DFT results

formula  symmetry  system  functional  result
Sr$_{3}$Cu$_{2}$Ga$_{7}$  C2/m  point defect $\mathrm{Ni_{Cu}}$, 1 in 6  r2SCAN  DOS within ~0.4 eV of E$_{F}$ 0.383 states/eV per atom
CaCuAl(100)  Pnma  14.0 Å film  WC  DOS within ~0.2 eV of E$_{F}$ 0.451 states/eV per atom
β-BaV$_{2}$P$_{4}$O$_{14}$  -  -  BEEF-vdW  highest spin magnetic moment among all atomic sites 1.838 μB
IrK₂Cl₂Br₄(001) surface  C2/m  film thickness 5.8 Å  PBEsol  surface formation energy 0.08 J/m²
TiWCo$_{4}$  P$\bar{6}$m2  vanadium on the Ti site, 1 in 6  PBEsol  DOS within ~0.4 eV of E$_{F}$ 1.466 states/eV per atom; spin polarization near the Fermi level -3.51 %; net spin magnetisation per cell 7.676 μB; highest spin magnetic moment among all atomic sites 0.501 μB
Mg$_{2}$Cu$_{2}$HfSiO$_{8}$  C2/m  -  PBEsol  net magnetic moment μ 0.14 μB/atom
PdPt$_{2}$Ni$_{5}$  Cmmm  -  MACE-MPA-0 (machine-learned potential)  polycrystalline shear modulus in the Voigt-Reuss-Hill approximation 81.60 GPa; Young's modulus (Voigt–Reuss–Hill average) 216.1 GPa; Γ-point frequency of the computational cell's topmost phonon branch 236.3 cm⁻¹; E$_{mix}$ (ref. Pt$_{3}$Ni$_{5}$ and Pd$_{3}$Ni$_{5}$, both Cmmm) -9.461 meV per atom; ν (Hill average) 0.324; polycrystalline longitudinal sound velocity 4.948 km/s
RaCa$_{2}$Sb$_{2}$  P$\bar{3}$m1  -  r2SCAN  orientationally averaged effective hole mass (harmonic average) 0.575 m_0